First-principles data

LAK gives HfO₆Sr₂Ti (Fm-3m) (P = 10 GPa) an effective mass of electrons of 0.65 m_0.
TM gives TaPt2Se3Te3 (Cm) a density of states within about 0.2 eV of the Fermi energy of 0.484 states/eV per atom.
r2SCAN+SOC gives TaTi7N4 (P3m1) a mean atomic volume of 12.5 Å³ per atom.
DFT-LDA predicts that CsNaPdSe2 (Imm2) has a theoretical direct band gap of 1.186 eV.
vdW-DF-C09 gives AgBr₇Rb₂ (I4/mmm) an effective mass of electrons of 0.24 m_0.
DFT (PBEsol) gives Al₆AsP₅ (Cm) (-2% uniaxial strain parallel to [001]) an effective mass of electrons of 0.32 m_0.
PET-OMat-S (machine-learned potential) gives Y4CoRh5Sn4 (Pm) a bulk elastic modulus of 107 GPa.
DFT (PBEsol) predicts that Fe2P-type Pt2Ge (P-62m) has a mean atomic volume of 15.2 Å³ per atom.
optB88-vdW predicts that Pb₃Pd₂Zr (Fmm2) has a density of states within about 0.2 eV of the Fermi energy of 0.597 states/eV per atom.
vdW-DF3-opt1 gives Zr3AlO (Cmcm) (+1.5% biaxial strain in the (001) plane) a density of states within about 0.2 eV of the Fermi energy of 0.593 states/eV per atom.
r2SCAN+SOC gives CGaTi₂ (R3m) a theoretical band gap of 0.00 eV.
r2SCAN meta-GGA predicts that Ta3NbO10 (P1) has a mean atomic volume of 12.0 Å³ per atom.
rSCAN gives high tridymite (O₂Si) (shear strain of +1.5% between the [11-20] and [0001] directions) a theoretical band gap of 6.07 eV. Experimentally, unstrained O2Si (phase not stated) has a band gap of 9.0 eV (300 K).
SCAN+rVV10 gives B₆NbSc₂ (P6/mmm) a mean atomic volume of 9.6 Å³ per atom.
MS2 gives VNb2Si2C5 (P3m1) a density of states within about 0.2 eV of the Fermi energy of 0.511 states/eV per atom.
PET-MAD-S 1.6 (machine-learned potential) gives La₂SbSnY (Pmc2₁) a mean atomic volume of 32.2 Å³ per atom.
r2SCAN+rVV10 gives CoGeF4 (C2/c) (at 3 GPa) a mean atomic volume of 12.2 Å³ per atom.
DFT (PBEsol) gives AuFeGa₂Rh₄ (P4/mmm) (biaxially strained by +1.5% in the (001) plane) a density of states within about 0.2 eV of the Fermi energy of 0.668 states/eV per atom, a spin polarisation in the vicinity of the Fermi level of -14.10 %, a largest single-site spin moment (m_max) of 3.108 Bohr magnetons, a MAE (positive for easy axis) of 0.066 meV per atom, a magnetocrystalline anisotropy energy per unit volume (positive values favor an easy axis) of 0.764 MJ/m³ and an element-resolved orbital moment for the most magnetic element of 0.061 Bohr magnetons.
DFT (PBEsol) gives Co₈Pt (I4/mmm) (uniaxially strained by +1% along [110], zero transverse strain) a density of states within about 0.2 eV of the Fermi energy of 1.087 states/eV per atom, a spin polarisation in the vicinity of the Fermi level of -67.35 %, a largest single-site spin moment (m_max) of 1.669 Bohr magnetons, a strain energy of 1.045 meV per atom and a σ_uniaxial (tensile > 0) of 3.316 GPa.
r2SCAN-L predicts that MoFeIrPb (R3m) has a density of states within about 0.4 eV of the Fermi energy of 0.834 states/eV per atom and a largest single-site spin moment (m_max) of 2.769 Bohr magnetons.
DFT (PBEsol) predicts that Ir₇Nb₅ (Pmm2) (uniaxially strained by +2.4% along [010], zero transverse strain) has a density of states within about 0.4 eV of the Fermi energy of 0.829 states/eV per atom, a strain energy of 12.63 meV per atom and a σ_uniaxial (tensile > 0) of 11.02 GPa.
PET-OMat-S (machine-learned potential) predicts that MnPt₂Zr (P4/mmm) has an elastic stiffness constant C44 of 104.8 GPa, an isotropic Poisson ratio (VRH) of 0.248, a longitudinal wave speed c_L in a polycrystal of 4.115 km s⁻¹, a transverse elastic wave velocity in the polycrystal of 2.382 km s⁻¹ and an elastic Debye temperature θ_D of 312.2 K.
DFT (PBEsol) predicts that Sr3Ca3Zn2 (Pmmm) has a mean atomic volume of 35.5 Å³ per atom.
r2SCAN meta-GGA gives AlFe₃Ga₂Gd₃ (Amm2) a density of states within about 0.2 eV of the Fermi energy of 0.795 states/eV per atom, a spin polarisation in the vicinity of the Fermi level of -13.79 % and a largest single-site spin moment (m_max) of 6.759 Bohr magnetons.
r2SCAN+D3(BJ) gives C5H3I2N (Fmm2) an effective mass of electrons of 0.87 m_0.
DFT (PBEsol) gives Ag₉Cu₃Sn₄ (Pm) a heat of formation of -0.01 eV per atom.
BEEF-vdW predicts that AlGa₂NP₂ (P3m1) has a heat of formation of -0.32 eV per atom.
DFT (PBEsol) predicts that Fe₂Pt₂V (C2/m) (remark: doubtful) has a mean atomic volume of 13.1 Å³ per atom.
DFT (PBEsol) predicts that Ag₂MnO₆Se (R3) (FM configuration) has a cell length a of 4.957 Å, a c of 16.49 Å, a density of 6.325 g/cm^3 and a ⟨d_NN⟩ of 1.940 Å.
TASK predicts that Al5P2AsSb2 (Imm2) (at 3 GPa) has a directionally averaged hole effective mass (harmonic mean) of 0.301 m_0.
r2SCAN meta-GGA gives AuLaTe₄Zn₂ (P2/m) (remark: doubtful: the cell's symmetry or starting geometry may have kept it from a lower structure) a mean atomic volume of 27.9 Å³ per atom.
PBEsol+DMFT gives CoNiPt₂ (P-6m2) a max. long-lived d moment (PM state) of 1.562 Bohr magnetons, a largest instantaneous d-shell magnetic moment of 1.894 Bohr magnetons and an effective mass enhancement of 3.145.